NbRhCo2 in P4/mmm, No. 123
functional: SG4
volume: 12 Å³/atom